First-principles data

Formula	Space group	Case	Method	Remark	Formation energy [eV]
ordered Cs0.5Rb0.5	P4/mmm	neutral Vac_Rb center, 32-atom simulation cell, Cs-rich chemical potentials	DFT-PBE	-	0.21
ZrSe2	Pca21	neutral Se vacancy (3-fold site), 24-atom cell, Se-rich	BLYP	doubtful: it includes the strain energy of another functional's geometry	2.61
ScZnAlO4	R3m	neutral Vac_O center (next to 1 Al and 3 Sc), biaxially strained by -3% in the (0001) plane (ordered-cell indices), supercell of 28 atoms, chemical potentials of the pure elements	SevenNet-0 (machine-learned potential)	-	6.91
carborundum	R3m	neutral Vac_C center, (111) biaxial strain ε = +2%, 54-atom cell, C-rich limit	DFT-PBEsol	doubtful	4.23